{"formula": "In3Ge3Te5", "sg": "P1", "xc": "r2SCAN+rVV10", "formation energy [eV per atom]": -0.19}